Computed values

According to r²SCAN+rVV10, the reaction CH3* + H* → CH4(g) (recombinative desorption) at the two atoms of one dimer (Ga-CH3 and P-H) on otherwise clean (2×4)-reconstructed (001) surface of GaP with mixed dimers (surface supercell of 2.36 nm²) (remark: the surface rearranged as it relaxed) has a zero-point energy difference between transition state and initial state of -0.09 eV and a ΔE_ZPE of the reaction, with the products at infinite separation of 0.02 eV.

At the r²SCAN+rVV10 level, the reaction Si-CH3 + HBr → Si-Br + CH4 of one molecule with one Si-CH3 bond in hydrogenated amorphous silicon carbon nitride (SiCN:H) with 39 at.% H (model composition Si36N22C28H54) (mean value for 3 representative bonds) (remark: this method missed its lab check on reaction energies; the glass is a bond-switching model) shows a net reaction energy (zero at infinitely separated molecule and glass, byproduct evolved as free gas, exothermic negative) of -1.23 eV.